Calculated properties

Hf2Ag5F13 in P1
functional: r2SCAN+rVV10
mass per unit volume: 7.12 g/cm3
decomposition energy (negative if stable): 40 meV atom⁻¹
cohesive energy per atom: 4.67 eV atom⁻¹

In5Pt3MgTe in Fmm2
functional: PBEsol
mass per unit volume: 10.28 g/cm3
decomposition energy (negative if stable): 116 meV atom⁻¹
density of states at the Fermi level: 0.36 per eV per atom

CuTcO4 in Pbcn
functional: r2SCAN+U+rVV10
mass per unit volume: 5.54 g/cm3
decomposition energy (negative if stable): 43 meV atom⁻¹

Zn6Pd4Rh4Te in I4mm
functional: r2SCAN
mass per unit volume: 10.23 g/cm3
cohesive energy per atom: 3.75 eV atom⁻¹
density of states at the Fermi level: 0.246 per eV per atom

Pd16Hf5ScSi7 in I4mm
functional: LDA
mass per unit volume: 11.02 g/cm3
decomposition energy (negative if stable): 47 meV atom⁻¹
density of states at the Fermi level: 0.41 per eV per atom

Zr6N5 in C2/m
functional: r2SCAN
mass per unit volume: 7.06 g/cm3
decomposition energy (negative if stable): -1 meV atom⁻¹
cohesive energy per atom: 7.07 eV atom⁻¹
density of states at the Fermi level: 0.38 per eV per atom

Sr2CoTaO6 in Cm
functional: r2SCAN
mass per unit volume: 6.83 g/cm3
decomposition energy (negative if stable): 32 meV atom⁻¹
cohesive energy per atom: 6.13 eV atom⁻¹

Ru2CuO6 in P321
functional: r2SCAN
mass per unit volume: 6.68 g/cm3
decomposition energy (negative if stable): 23 meV atom⁻¹
cohesive energy per atom: 4.70 eV atom⁻¹
density of states at the Fermi level: 0.22 per eV per atom

AlTi3O6 in R-3
functional: r2SCAN
mass per unit volume: 4.30 g/cm3
decomposition energy (negative if stable): 76 meV atom⁻¹
cohesive energy per atom: 6.59 eV atom⁻¹

SnHgCu2Te4 in Pnma
functional: PBEsol
mass per unit volume: 6.81 g/cm3
decomposition energy (negative if stable): 62 meV atom⁻¹
density of states at the Fermi level: 0.07 per eV per atom
experiment: SnHgCu2Te4 (tetragonal, I-42m): density = 6.7539 g/cm³ (calculated from lattice parameters, X-ray diffraction)

PtMgSr in P4/nmm
functional: r2SCAN
mass per unit volume: 6.93 g/cm3
decomposition energy (negative if stable): -39 meV atom⁻¹
cohesive energy per atom: 3.86 eV atom⁻¹
density of states at the Fermi level: 0.31 per eV per atom

PdTa2 in P4/nmm
functional: r2SCAN
mass per unit volume: 15.33 g/cm3
decomposition energy (negative if stable): -6 meV atom⁻¹
cohesive energy per atom: 6.94 eV atom⁻¹
density of states at the Fermi level: 0.80 per eV per atom

Bi4CoMn4 in C2/m
functional: r2SCAN
mass per unit volume: 9.38 g/cm3
cohesive energy per atom: 2.97 eV atom⁻¹
density of states at the Fermi level: 0.401 per eV per atom

Al4Zn2Ag3Pd3 in P-3m1
functional: revTPSS
mass per unit volume: 8.30 g/cm3
density of states at the Fermi level: 0.26 per eV per atom

Ga2TaTi2C2 in P-3m1
functional: r2SCAN
mass per unit volume: 7.55 g/cm3
decomposition energy (negative if stable): 30 meV atom⁻¹
cohesive energy per atom: 6.19 eV atom⁻¹
density of states at the Fermi level: 0.43 per eV per atom

Ca3B2N4 in Pm-3m
functional: r2SCAN
mass per unit volume: 2.59 g/cm3
decomposition energy (negative if stable): 27 meV atom⁻¹
cohesive energy per atom: 5.53 eV atom⁻¹
experiment: Ca3B2N4 (β, cubic, Im-3m): density = 2.511 g/cm³ (calculated from X-ray cell)

Ta4ScC5 in I4/m
functional: r2SCAN
mass per unit volume: 12.24 g/cm3
decomposition energy (negative if stable): 1 meV atom⁻¹
cohesive energy per atom: 8.18 eV atom⁻¹
density of states at the Fermi level: 0.24 per eV per atom

ZrTmCsSe4 in P-1
functional: r2SCAN+rVV10
mass per unit volume: 5.06 g/cm3
decomposition energy (negative if stable): -14 meV atom⁻¹

LiNbO3-type magnesium metastannate
functional: r2SCAN
mass per unit volume: 5.70 g/cm3
decomposition energy (negative if stable): 6 meV atom⁻¹
cohesive energy per atom: 5.01 eV atom⁻¹

InPtPdLi2 in R3m
functional: r2SCAN
mass per unit volume: 9.18 g/cm3
decomposition energy (negative if stable): 76 meV atom⁻¹
cohesive energy per atom: 3.62 eV atom⁻¹
density of states at the Fermi level: 0.35 per eV per atom

HfZn2Al in P4/mmm
functional: r2SCAN
mass per unit volume: 8.68 g/cm3
decomposition energy (negative if stable): -12 meV atom⁻¹
cohesive energy per atom: 3.60 eV atom⁻¹
density of states at the Fermi level: 0.27 per eV per atom

Rb9Ti2O9 in P-1
functional: r2SCAN
mass per unit volume: 3.78 g/cm3
cohesive energy per atom: 4.17 eV atom⁻¹

W7FeSe16 in P-6m2
functional: r2SCAN
mass per unit volume: 8.29 g/cm3
decomposition energy (negative if stable): 59 meV atom⁻¹
cohesive energy per atom: 4.72 eV atom⁻¹
density of states at the Fermi level: 0.10 per eV per atom

lanthanum borate in P21/m
functional: r2SCAN
mass per unit volume: 4.93 g/cm3
decomposition energy (negative if stable): 108 meV atom⁻¹
cohesive energy per atom: 6.96 eV atom⁻¹
experiment: LaBO3 (high-temperature monoclinic, P21/m): density = 5.12 g/cm³ (X-ray density)